First-principles data

compound & space group & theory & formation energy from the elements [eV per atom] & observed \\
\hline
Ga9Cu2La3 & Immm, no. 71 & r2SCAN & -0.55 & - \\
Ca5Si3F & I4/mcm, no. 140 & r2SCAN & -1.18 & - \\
CuPd2Ni & P4/mmm, no. 123 & r2SCAN & -0.03 & - \\
PtMg5 & P-62m, no. 189 & r2SCAN & -0.33 & - \\
NpHAt2 & R3m, no. 160 & r2SCAN+rVV10 & -1.02 & - \\
AuPtMgSc & F-43m, no. 216 & r2SCAN & -0.94 & - \\
CoPt2Sn4 & R-3m & r2SCAN & -0.32 & - \\
AgSrSBr & R-3m, no. 166 & r2SCAN+rVV10 & -1.54 & - \\
AlZr6O & R-3, no. 148 & r2SCAN & -0.83 & - \\
Li3Ca2PtO6 & C2/m & r2SCAN & -2.04 & - \\
Sc2InSe & R-3m & r2SCAN & -1.13 & - \\
RhCu2K3F9 & C2/m, no. 12 & r2SCAN+U & -2.31 & - \\
Ti2Ta4C3Sb3 & C2/c & r2SCAN & -0.54 & - \\
NbTlNa2S4 & Fmm2, no. 42 & r2SCAN+rVV10 & -1.11 & - \\
PbS & I4/mmm, no. 139 & r2SCAN+rVV10 & -0.59 & PbS (Fm-3m): formation enthalpy = -100.4 kJ/mol (298 K) \\
Al2Au2MgSc & P-3m1, no. 164 & r2SCAN & -0.65 & - \\
Cs4NpS4 & I-42m & r2SCAN+rVV10 & -1.49 & - \\
AlGaPt2Sr & I-4m2, no. 119 & r2SCAN & -0.98 & - \\
Sn3NiLa4 & Pmm2, no. 25 & r2SCAN & -0.69 & - \\
MoNa2RbF6 & Pnnm, no. 58 & r2SCAN+U & -2.94 & - \\
PuLiRb2I5 & Cmc21, no. 36 & r2SCAN+U & -1.57 & - \\
Be2Ta3 & P4/mbm, no. 127 & r2SCAN & -0.20 & - \\
Ba3NpN4 & Pmn21 & r2SCAN & -1.01 & - \\
ErPm2Cs3Te6 & C2/m, no. 12 & r2SCAN+rVV10 & -1.67 & - \\